First-principles data

Rh<sub>3</sub>GaSe<sub>6</sub> [I4<sub>1</sub>/amd, No. 141]
functional: r2SCAN
D<sub>calc</sub>: 6.59 g/cm^3
energy above the lowest-energy combination of other phases: 19 meV atom⁻¹
E<sub>coh</sub> per atom: 3.98 eV/atom

Hf5Ir2Cu3AlSn4 [Imm2]
functional: r2SCAN
D<sub>calc</sub>: 10.95 g/cm^3
energy above the lowest-energy combination of other phases: 16 meV atom⁻¹
E<sub>coh</sub> per atom: 5.52 eV/atom